First-principles data

the 180° ferroelectric domain wall on (100) in tetragonal BaTiO3 (at -1% biaxial strain across the polar axis) was studied in HSE06 on r2SCAN+rVV10 geometries (remark: not checked against measurements; may not be converged with the cell's length), where its domain-wall motion barrier per unit wall area equals 82.2 mJ/m². Within LDA on r2SCAN+rVV10 geometries, the 180° ferroelectric domain wall on (100) in tetragonal KNbO3 (at -3% biaxial strain across the polar axis) (remark: not checked against measurements; the path didn't fully converge; may not be converged with the cell's length) is found to have a domain-wall motion barrier per unit wall area of 318.0 mJ/m².